Simulation summary

1. Ga2BeSr2Si (P-6m2, no. 187), pair: Ga Si: a learned potential minimum ΔE_swap for one atom pair (MLIP energies and geometries, no DFT relaxation) 0.45 eV, energy above the parent crystal of the most favorable other chemical ordering, from a machine-learning interatomic potential in cells optimized by it and not by DFT (smallest cells, or any if clearly below the parent) 91 meV per atom